Computed values

orthorhombic TaVN2 (Pmn2_1, orthorhombic) by PET-MAD-S 1.6 (machine-learned potential) (remark: without LO-TO splitting) -> top optical phonon 669 cm⁻¹
hcp Ti by AM05 (remark: without LO-TO splitting) -> top optical phonon 194 cm⁻¹
CuTiSn (P63mc) by DFT (PBEsol) (remark: without LO-TO splitting) -> top optical phonon 239 cm⁻¹
cubic TaRuFeZn (F-43m, cubic) by DFT (PBEsol) (remark: without LO-TO splitting) -> top optical phonon 228 cm⁻¹
orthorhombic In2Ga2AsSb3 (Pmm2, orthorhombic), (100) biaxial strain, ε = -2% by SevenNet-0 (machine-learned potential) (remark: without LO-TO splitting) -> top optical phonon 198 cm⁻¹
gamma-H4NI by BEEF-vdW (remark: without LO-TO splitting) -> top optical phonon 3201 cm⁻¹
triclinic ordered BeAs0.5P3.5 (P1, triclinic) by PET-OMAD-S (machine-learned potential) (remark: without LO-TO splitting) -> top optical phonon 580 cm⁻¹
rhombohedral ordered In0.625Al0.375As (R3m, rhombohedral) by r2SCAN meta-GGA (remark: without LO-TO splitting) -> top optical phonon 374 cm⁻¹
tetragonal LaNiPdAs2 (I-4m2, tetragonal), biaxially strained by +1.5% in the (110) plane, cell otherwise fixed by HSE06 hybrid DFT (remark: without LO-TO splitting) -> top optical phonon 218 cm⁻¹
orthorhombic TaAgInSn (Pmmm, orthorhombic) by DFT (PBEsol) (remark: without LO-TO splitting) -> top optical phonon 183 cm⁻¹
Hg6S3Se2Te (P31m) by r2SCAN meta-GGA (remark: without LO-TO splitting) -> top optical phonon 245 cm⁻¹
orthorhombic CaMg2Se3 (Immm, orthorhombic) by MACE-MPA-0 (machine-learned potential) (remark: without LO-TO splitting) -> top optical phonon 224 cm⁻¹
monoclinic TiVC (Cm, monoclinic) by DFT (PBEsol) (remark: without LO-TO splitting) -> top optical phonon 697 cm⁻¹
rhombohedral ordered Mg0.6Hg0.4Te (R3m, rhombohedral) by HSE06 hybrid DFT (remark: without LO-TO splitting) -> top optical phonon 273 cm⁻¹
Li3N (Pm-3m) by DFT (PBEsol) (remark: without LO-TO splitting) -> top optical phonon 685 cm⁻¹
monoclinic Co2NiSi3P6 (C2, monoclinic), biaxially strained by +2.4% in the (010) plane, cell otherwise fixed by SevenNet-0 (machine-learned potential) (remark: doubtful: it relaxed to a cell whose proportions differ from the given one's by over 8%; without LO-TO splitting) -> top optical phonon 425 cm⁻¹
CuAlSe2 (P42/m), +0.75% biaxial strain in the (001) plane by MACE-MPA-0 (machine-learned potential) (remark: without LO-TO splitting) -> top optical phonon 393 cm⁻¹
B19 WIr, (010) biaxial strain, ε = -2.25% by vdW-DF2 (remark: without LO-TO splitting) -> top optical phonon 185 cm⁻¹
cubic antiperovskite Mg3NAs, under an applied pressure of 10 GPa by DFT (PBEsol) (remark: without LO-TO splitting) -> top optical phonon 651 cm⁻¹
Ni4ZnSb (C2/m) by MACE-MPA-0 (machine-learned potential) (remark: without LO-TO splitting) -> top optical phonon 220 cm⁻¹
cubic AuCuSb (F-43m, cubic) by DFT-LDA (remark: without LO-TO splitting) -> top optical phonon 165 cm⁻¹
tetragonal Hg4S2SeTe (P-4m2, tetragonal) by r2SCAN meta-GGA (remark: without LO-TO splitting) -> top optical phonon 235 cm⁻¹
monoclinic CSi7 (Cm, monoclinic) by r2SCAN meta-GGA (remark: without LO-TO splitting) -> top optical phonon 726 cm⁻¹
C11b Ti2Pd, ε_[100] = -0.75%, uniaxial by HSE06 hybrid DFT (remark: without LO-TO splitting) -> top optical phonon 329 cm⁻¹
rhombohedral CoI3 (R-3, rhombohedral), under an applied pressure of 6 GPa by vdW-DF-cx (remark: without LO-TO splitting) -> top optical phonon 254 cm⁻¹
orthorhombic CdPb3TeSSe2 (Amm2, orthorhombic) by DFT (PBEsol) (remark: without LO-TO splitting) -> top optical phonon 139 cm⁻¹
orthorhombic HfRhNiCu (Pmmm, orthorhombic), (001) biaxial strain, ε = +1.6% by DFT (PBEsol) (remark: without LO-TO splitting) -> top optical phonon 241 cm⁻¹
orthorhombic Sr2TaNO3 (Cmcm, orthorhombic) by MACE-MPA-0 (machine-learned potential) (remark: without LO-TO splitting) -> top optical phonon 938 cm⁻¹
orthorhombic Co4AlIn2Ge (Pmmm, orthorhombic), (001) biaxial strain, ε = +4.5% by r2SCAN meta-GGA (remark: without LO-TO splitting) -> top optical phonon 276 cm⁻¹
trigonal Ca3N2 (P-3m1, trigonal) by SOGGA (remark: without LO-TO splitting) -> top optical phonon 408 cm⁻¹
trigonal Si5C (P3m1, trigonal), under an applied pressure of 6 GPa by r2SCAN meta-GGA (remark: without LO-TO splitting) -> top optical phonon 761 cm⁻¹
orthorhombic CdSiP2 (Pna2_1, orthorhombic) by HSE06 hybrid DFT (remark: without LO-TO splitting) -> top optical phonon 502 cm⁻¹